Computed values

silicon-alloyed rutile TiO2 containing 1 Si in place of Ti per 8 formula units, coherent (001) film in the C2 phase at +2% biaxial strain, ideal rutile axes chosen so that a ≤ b
functional: PBEsol on r²SCAN+rVV10 geometries
remark: not checked against measurements
mean Born effective charge of O along a: -2.70 e
mean Born effective charge of O along b: -2.70 e
mean Born effective charge of O along c: -3.49 e